According to GGA-PBEsol, CaCd2TeO6 (space group R3) has a bulk modulus of 124 GPa.

According to MS0, a neutral vacant S site (site 2 of 2) in TiS2 (space group I4/m) (supercell size: 36 atoms) (remark: doubtful: the moment doesn't fit the electron count, so bands are partly filled on this k-mesh) has a net spin moment of the cell of 1.333 μB and a largest spin moment on one atom of 0.463 μB.